The neutral Ti vacancy (site 4 of 4) in Ti4GeSb7 (Pm) (24-atom cell, from the pure elements) was studied in MACE-MPA-0 (machine-learned potential), where its formation energy equals 1.9 eV.
A substitutional Ti impurity at the Zn site in spinel ZnGa2O4 (Fd-3m) (25% Ti) was studied in DFT-PBEsol (remark: doubtful: the moment doesn't fit the electron count, so bands are partly filled on this k-mesh), where its net spin magnetization integrated over the cell equals 1.22 μB and its largest on-site spin moment equals 0.885 μB.
Within DFT-HSE06, Ca4PbGeO8 (Cmmm) is found to have a V/N of 13 A^3/atom.
A substitutional Ag impurity at the Ti site (7-fold site) in Ti3B4 (titanium boride) (C2/m) (1 in 15) was studied in DFT-r2SCAN, where its substitution energy equals 3.6 eV.